DFT results

cubic lithium fluoride (Fm$\bar{3}$m, #225), using the r²SCAN-relaxed structure / RPA / cohesive energy 4.24 eV atom⁻¹ [measured: cohesive energy = 854.33 kJ/mol, or 4.4273 eV per atom (298.15 K, atomisation enthalpy at 298 K)]
orthorhombic lead bromide / r²SCAN / cohesive energy 2.88 eV atom⁻¹ [measured: cohesive energy = 166.3 kcal/mol]
C14 ScOs$_2$ / r²SCAN / cohesive energy 7.18 eV atom⁻¹
cubic Ni$_2$TiSn (Fm$\bar{3}$m, #225) / r2SCAN+rVV10 / cohesive energy 5.01 eV atom⁻¹
cubic perovskite barium titanate / r²SCAN / cohesive energy 6.45 eV atom⁻¹
tetragonal Hf$_3$Ge$_2$ (P4/mbm, #127), using the r²SCAN-relaxed structure / RPA / cohesive energy 6.05 eV atom⁻¹
B1 calcium oxide / r²SCAN / cohesive energy 5.68 eV atom⁻¹ [measured: cohesive energy = 5.5 eV per atom (cubic, atomization enthalpy at 298 K, thermochemical cycle)]
wurtzite magnesium telluride / r2SCAN+rVV10 / cohesive energy 3.19 eV atom⁻¹ [measured: MgTe (phase not stated): cohesive energy = 2.86 eV per atom (heats of formation)]
β-Na2S2 (P63/mmc) / r2SCAN+rVV10 / cohesive energy 3.12 eV atom⁻¹
cubic uranium monoxide (Fm$\bar{3}$m, #225) / r2SCAN+rVV10 / cohesive energy 7.02 eV atom⁻¹
D0a NbNi$_3$ / r²SCAN / cohesive energy 5.38 eV atom⁻¹
marcasite-type chromium diantimonide / r²SCAN / cohesive energy 2.93 eV atom⁻¹
Sr2PbO4-type cadmium stannate / r²SCAN / cohesive energy 3.94 eV atom⁻¹
CaMg2 (P63/mmc) / r2SCAN+rVV10 / cohesive energy 2.08 eV atom⁻¹
hexagonal Zn$_2$Mo$_3$O$_8$ (P6$_3$mc, #186) / r2SCAN+rVV10 / cohesive energy 5.44 eV atom⁻¹
MoSi2-type Hf$_2$Cu (I4/mmm, #139) / r2SCAN+rVV10 / cohesive energy 5.99 eV atom⁻¹
monoclinic BeAlSiO$_4$(OH) (P2$_1$/c, #14) / r2SCAN+rVV10 / cohesive energy 6.06 eV atom⁻¹
Ce7Ni3 (P63mc) / r²SCAN / cohesive energy 4.31 eV atom⁻¹
monoclinic germanium phosphide (C2/m, #12) / r²SCAN / cohesive energy 3.66 eV atom⁻¹
orthorhombic rubidium titanyl phosphate (Pna2$_1$, #33) / r²SCAN / cohesive energy 5.71 eV atom⁻¹
LiBH4 (Pnma) / r²SCAN / cohesive energy 3.23 eV atom⁻¹
orthorhombic silver iodate (Pca2$_1$, #29) / r²SCAN / cohesive energy 2.86 eV atom⁻¹
TiCl4 (P21/c), on the r2SCAN+rVV10 structure / diffusion Monte Carlo / cohesive energy 3.59 eV atom⁻¹
CsCl-type CsAu (Pm-3m) / r2SCAN+rVV10 / cohesive energy 2.61 eV atom⁻¹
rhombohedral BiI3 (R-3) / r²SCAN / cohesive energy 2.05 eV atom⁻¹ [measured: cohesive energy = 1.62 eV per atom (heats of formation)]
cubic thallium chloride (Pm$\bar{3}$m, #221) / r²SCAN / cohesive energy 2.85 eV atom⁻¹ [measured: cohesive energy = 508 kJ/mol, or 2.63 eV per atom (heats of formation)]
tetragonal Nb$_5$Ga$_3$ (I4/mcm, #140) / r2SCAN+rVV10 / cohesive energy 5.79 eV atom⁻¹
orthorhombic Ba$_2$GdInTe$_5$ (Cmc2$_1$, #36) / r2SCAN+rVV10 / cohesive energy 4.22 eV atom⁻¹
hexagonal tantalum disilicide, using the r²SCAN-relaxed structure / RPA / cohesive energy 6.10 eV atom⁻¹
thortveitite-type manganese pyrophosphate / r2SCAN+rVV10 / cohesive energy 5.47 eV atom⁻¹
alpha-antimony telluride, cell and ions relaxed in r2SCAN+rVV10 / AFQMC / cohesive energy 2.71 eV atom⁻¹ [measured: cohesive energy = 2.53 eV per atom (heats of formation)]
NaCl-type uranium nitride / r2SCAN+rVV10 / cohesive energy 6.95 eV atom⁻¹ [measured: cohesive energy = 1286 kJ/mol (heats of formation)]